First-principles data

* an O vacancy in amorphous InGaZnO4 of low density (4.75 g/cm³), mean over 4 sites with 2 In + 1 Ga around the O site: HSE06 (remark: a learned potential made the glass; probably too shallow; leaves out levels buried in the valence band) E_d − E_C (filled KS defect level), q = 0 -1.93 eV